1. clean (100) facet of the cubic polymorph of TaN (distorted structure), surface N atom (bonded to 5 Ta, and to W of the adsorbate; 0.5 Å below the adsorbate-free surface's top heavy atom) beside intact adsorbed WF6, coverage 0.65 per nm²: r2SCAN+rVV10 (remark: the thin slab distorts; the surface is metastable, as it has a lower form; a lower magnetic state wasn't used; a bond of the surface opens) N-Ta bond length (min) 2.24 Å, N-Ta bond length (max) 2.35 Å, d(N–W_ads) 2.20 Å
2. theta-Al2O3 (C2/m), Hf on Al's site next to interstitial H, charge -2, Cs symmetry, local vibrational mode: the highest of 3: RPBE at r2SCAN's lattice ω_harm (100-site cell, 1 k-point) 1661 cm⁻¹
3. atomic Sn on a single HfS2 sheet (1T polytype, isolated adatom): r2SCAN+rVV10 (remark: may depend on the cell and k-mesh) adatom–S bond length (shortest) at the most stable site 2.61 Å, Δz from the clean surface's topmost atom, at the most stable binding site 1.59 Å, Bader charge at the preferred adsorption site 1.10 e, adatom local spin magnetic moment, magnitude, by Hirshfeld analysis at the energetically most favourable site 0.02 μB
4. Ge_2O≡Ge dangling bond near the Ge(001)/GeO2 interface, 0.9 Å into the Ge from interface 1, total charge 0, reaction: Ge-H + NH3 → Ge-NH2 + H2: r²SCAN (remark: one path at one site in one model; the bonds that change differ from those named; an end point may not be fully relaxed; may include a change elsewhere in the stack; the path dips below its start; not checked against measurements) energy of the reaction's starting structure, taking the isolated uncharged passivated site plus NH3 in vacuum as zero 0.47 eV
5. a-Ga-Zn-O (cation ratio Ga:Zn = 5:1), O atom (neighbours Ga at 1.83 Å (which has 4 O), Ga at 1.93 Å (5 O), Ga at 1.94 Å (5 O)), defect-free, quenched sample 8, 1 eV broadening, energy scale calibrated to ZnO's measured peak: r2SCAN with a full core hole (remark: not checked against measurements; a learned potential made the glass) O K-edge σ_abs at peak 1 of 2 1.14 Mb, O K-edge XANES peak height (absolute cross section, 2nd of 2 peaks) 0.86 Mb
6. aqueous equilibrium [Co(C2H4NO2)2(H2O)2] + C2H4NO2⁻ ⇌ [Co(C2H4NO2)3]⁻ + 2 H2O, ligand, in any protonation state: glycinate: ωB97M-V/SMD//B3LYP-D4 with no outer waters (remark: this method missed its lab check; the method's mean absolute error on like measurements is 9.3 log units) lg K for complex formation at 25 °C 9.4, ΔrG° at 25 °C -53.5 kJ/mol
7. HfO2 (Pca21), Al on Hf's site next to a vacancy of O, charge +2, spin 1/2, on the O site with 4 Hf at a mean 2.18 Å, about C1 symmetry, nucleus: Al with 6 O at 1.92 to 1.96 Å, part of the defect, 1.93 Å from the atom with the most spin: HSE06 (remark: the electron may be partly the host's own; the isotropic part lacks core polarization) isotropic component of the aluminum-27 hyperfine interaction -26.8 MHz, ²⁷Al dipolar hyperfine coupling b (A∥ = a_iso + 2b) 0.97 MHz
8. ordered Ga0.75Al0.25P (P-43m), substitutional Sn impurity at the Al site (Sn_Al), an ordered alloy: r2SCAN with HSE06 band edges + a hydrogenic model with r2SCAN's band mass (remark: this method missed its lab check) donor level (0/1+) above Ev 2.25 eV, donor level (0/1+) below Ec 0.04 eV
9. Si (Fd-3m), Zn interstitial at the vacancy-type Frank partial, Burgers vector 1/3⟨111⟩, line along ⟨110⟩, fault plane (111), core structure: 5/7 ring, with every atom fourfold, one defect per 15.4 Å of line: HSE06 on r2SCAN geometries (remark: not checked against measurements) stable q (core site, EF − EV = Eg/2) 0.00 e, most stable charge state in the bulk with the Fermi level at mid-gap 1 e, charge transition level ε(+1/0) at the dislocation core, relative to the bulk VBM 0.33 eV, +2/+1 charge-state transition energy in the bulk crystal, away from the dislocation, referenced to the bulk valence band edge 0.34 eV, +1/0 charge-state transition energy in the bulk crystal, away from the dislocation, referenced to the bulk valence band edge 0.74 eV
10. rutile GeO2, substitutional Ru impurity at the Ge site (Ru_Ge), charge +1, spin 3/2, about D2h symmetry, nucleus: Ge with 6 O at 1.87 to 1.95 Å, 3.48 Å from the atom with the most spin, mean of 4 alike: r2SCAN on HSE06 geometries (remark: the sign means little, as η is near 1) ⁷³Ge NQCC (eQV_zz/h) 18.2 MHz
11. the aqueous cleavage of the Si-O bond of Si-OH at a corner of the cube Si8O12, whose other corners bear H (a cluster model of SiO2) by F⁻, 3 further explicit waters, etchant at 1 mol/L, associative path: ωB97M-V/C-PCM//B3LYP-D4 (remark: this method missed its lab check; the change with temperature is unreliable) base-10 logarithm of the per-bond Eyring rate in s⁻¹ at 80 °C and an etchant concentration of 1 mol L⁻¹ -5.0
12. Si-C scission of Si(OH)3-CF3 by OH⁻ in water, modelling a low-k film before or after plasma exposure, 3 further explicit waters, etchant at 1 mol/L, associative path: ωB97M-V/C-PCM//B3LYP-D4 (remark: this method missed its lab check) Gibbs free energy of association of the separated reactants into the reactant complex at 25 °C -40.7 kJ/mol, free energy of TS1 (Si–O formation with H transfer) relative to the isolated reactants at 25 °C 7.7 kJ/mol, relative Gibbs energy of the intermediate adduct (25 °C, separated reactants taken as zero) -41.8 kJ/mol, relative free energy of TS2 at 25 °C (Si-C cleavage and H transfer, separated reactants taken as zero) -9.4 kJ/mol, relative Gibbs energy of the post-reaction complex (25 °C, separated reactants as zero) -125.1 kJ/mol
13. clean Au(111) single-crystal surface, ordered monolayer of the phosphonic acid C11H26NO3P (R-PO(OH)2 → RPO3H* + ½ H2, R = 11-aminoundecyl), 4.58 molecules per nm², 1 per cell: optB88-vdW on rev-vdW-DF2 geometries (remark: not checked against measurements; noisy by about 0.05 eV; without the herringbone reconstruction) substrate work function before coating 5.46 eV
14. α-cristobalite SiO2(101) slab bearing 4.9 single silanols (≡Si-OH) per square nanometer of surface, band of the antisymmetric C-H stretch of CH3 bonded to N (the lower in wavenumber of 2 such; 7 modes per cell) at the reacting site after the step O-H* + Mo(NMe2)4 → O-Mo(NMe2)3* + HNMe2, 1.6 nm² cell: r2SCAN+rVV10 (remark: such values missed their lab check in r2SCAN+rVV10; the product may have lower forms) lowest harmonic normal-mode frequency within the band 3000 cm⁻¹, highest harmonic normal-mode frequency within the band 3048 cm⁻¹
15. gas-phase protolysis SiH(N(CH3)2)3 + HCOOH → SiH(N(CH3)2)2(OCHO) + HN(CH3)2: PW6B95-D3(BJ)//ωB97X-D3(BJ) (remark: the same calculation in ωB97M-V missed its lab check on activation energies) ΔH‡(298 K) relative to separated reactants on the singlet surface -25.7 kJ/mol
16. Ti5Si3 (P63/mcm), one excess Ti atom, having taken the site of one Si, which it pushed off: RPBE + dilute-defect thermodynamics (remark: not checked against measurements) E_f,eff (low T, stoichiometric composition) 2.52 eV
17. a shorted capacitor of wurtzite Al0.67Sc0.33N (0001) between Ti-ended TiN(111) electrodes, 8 cation planes thick, ordered alloy with zigzag chains of the rarer cation, rock-salt TiN strained to fit the film, abrupt single-domain model, with W in place of the metal of the electrode's first plane at its top interface, polarized toward the top interface: r2SCAN+rVV10 (remark: not checked against measurements; the electrode is strained by up to 5.6%; an electrode reconstructed) ΔΦB,n,top relative to the unmodified interface -0.33 eV
18. IrAl (Pm-3m), vacancy-mediated migration of Li, on Ir's site, paired with a vacancy of Ir: RPBE on r2SCAN geometries (remark: not checked against measurements; may not be converged with the cell's size) Eb(solute–vacancy), with Eb > 0 for attraction -0.08 eV
19. MoSi2N4 homobilayer, layers parallel, sliding from AbBcBbA BcCaCcB into AbBcBbA CaAbAaC stacking, under a vertical pressure of 2 GPa, sites lettered from the bottom, anions in capitals: optB86b-vdW (remark: not checked against measurements) γDW (shear, Frenkel-Kontorova) 1.928 eV/nm, tensile domain wall energy γDW from the Frenkel-Kontorova model 3.233 eV/nm, tensile domain wall thickness in the FK model 9.62 nm
20. bare WC(0001), ending in W, ordered monolayer of the thiol C6H6S (R-SH → RS* + ½ H2, R = phenyl), 3.42 molecules per nm², 1 per cell: r2SCAN+rVV10 on rev-vdW-DF2 geometries (remark: this kind of calculation missed its lab check; such changes were mostly too negative; a ring has leant over, and binds through its carbons) work-function modification Δϕ due to the coating -2.20 eV
21. surface reaction CH3CH(CH3)OH_ads → CH3C(CH3)OH_ads + H_ads on Mo(110) with 10.7 × 10¹⁴ cm⁻² of preadsorbed F, 1.12 nm² cell: harmonic transition-state theory on rev-vdW-DF2 (remark: this method missed its lab check on clean surfaces' barriers; the layer has a lower arrangement that the search missed; the barrier may be too high, as the path starts above the reactants' lowest state; the barrier may be too low, as DFT didn't follow the whole path; may be too fast, as any rise to the separated fragments isn't counted) log10 kf(200 °C) in s⁻¹ -2.1, log10 kf(300 °C) in s⁻¹ 0.6, log10 kf(400 °C) in s⁻¹ 2.5
22. Co (Fm-3m), in tension along [111], other stresses relaxed: r²SCAN (remark: not checked against measurements; the functionals may not fail in the same way; in PBEsol an instability sets in before the peak) engineering strain corresponding to the ideal tensile strength 15 %
23. solid phase of Fe(C11H18NS)(C5H5), molecular crystal, space group P21/c, 4 formula units per primitive cell, an ordered model of a disordered crystal: r2SCAN-D4//rev-vdW-DF2 (remark: the same calculation in rev-vdW-DF2 missed its lab check on differences between like compounds) static energy of sublimation ΔE_sub, phonons and molecular vibrations excluded 107.3 kJ/mol, ΔH_sub(298 K) estimated as ΔE_static − 2RT 102.4 kJ/mol, DFT-D4 dispersion term in the electronic sublimation energy 72.5 kJ/mol
24. the aqueous equilibrium [Sc(H2O)7]³⁺ + Br⁻ ⇌ [ScBr(H2O)5]²⁺ + 2 H2O: PBE0-D3(BJ)/SMD//B3LYP-D4 with no outer waters (remark: the same calculation in ωB97M-V/SMD missed its lab check; the method's mean absolute error on like measurements is 10.0 log units) lg K for complex formation at 25 °C 7.2
25. hexagonal La2O3 (P-3m1), N on O's site next to a vacancy of O, charge 0, spin 1/2, on the O site with 6 La at a mean 2.73 Å and the O site with 4 La at a mean 2.39 Å, about Cs symmetry, nucleus: La with 7 O at 2.35 to 2.75 Å, 3.82 Å from the atom with the most spin, mean of 2 alike: HSE06 Voronoi spin population of the atom 0.001 electrons
26. single hydrogen atom at an oxygen vacancy site in a-SnO2, mean over sites: HISS (remark: a learned potential made the glass; not checked against measurements; in r2SCAN it would probably ionise first at some sites) lowest single-hop barrier from metal-bound H to hydroxyl, charge state +1 0.98 eV, min. hopping barrier (single hop), H moving among metals, charge state +1 1.73 eV
27. bare Pt(111), ordered monolayer of the alkyne C14H26 (R-C≡CH → RCC* + ½ H2, R = dodecyl), 4.28 molecules per nm², 2 per cell: rev-vdW-DF2 (remark: not checked against measurements) per-molecule reaction energy ΔEr (from the uncoated surface and gaseous reactant, ΔEr < 0 favorable) -2.18 eV, reaction energy per unit area relative to the uncoated surface and gas-phase molecules (negative = favorable) -9.3 eV/nm², substrate work function before coating 5.99 eV
28. wurtzite ZnO (P63mc), N on O's site next to a vacancy of Zn, net spin 1 μB at charge +2 and 2 μB at charge +1: DD-r2SCAN (remark: one charge is never the lowest (negative U); the same atoms are lower as another defect; it has rearranged away from the named sites) mass-weighted structural difference ΔQ = (Σ mi ΔR_i²)^½ between charge states +2 and +1 12.94 amu^½ Å, maximum ionic displacement between the +2 and +1 charge states 1.81 Å
29. Ru (P63/mmc), free-standing 1.17 nm thick (10-10) film, 10 atomic layers, both faces Ru-terminated and cut 0.78 Å above the next layer, with 8.7 Cl atoms/nm² adsorbed in an ordered layer on the top face: PBEsol on rescaled r2SCAN geometries (remark: functionals differ widely on its moments) maximum atomic magnetic moment 0.16 μB, lowest site magnetic moment (largest moment taken as positive) 0.00 μB, summed site magnetic moments Σm_i per 11-atom cell 0.19 μB
30. hydroxylated anatase TiO2(001) at a terminal OH coverage of 4.7 nm⁻², surface Ti atom (bonded to 5 O, and to O of the adsorbate; 1.5 Å below the adsorbate-free surface's top heavy atom) beside adsorbed atomic O, coverage 0.78 per nm²: r2SCAN+rVV10 (remark: the real surface's full reconstruction is left out; a bond of the surface opens) Ti-O bond length (min) 1.78 Å, Ti-O bond length (max) 2.18 Å, d(Ti–O_ads) 2.04 Å
31. amorphous In-Ga-Zn oxide (In:Ga:Zn = 2:1:1), O atom (bonded to 2 In, 1 Ga and 1 Zn at 1.89 to 2.23 Å), defect-free, quenched sample 8: r²SCAN (remark: such values missed their lab check; a learned potential made the glass) electric quadrupole coupling constant C_Q of the O-17 nucleus 2.37 MHz, EFG tensor asymmetry 0.35
32. the gas-phase dissociation SiCl2(NMe2)2 → SiCl2(NMe2) + NMe2: CCSD(T)//ωB97X-D3(BJ) (remark: not checked against measurements) bond strength (BDE, 0 K) 4.27 eV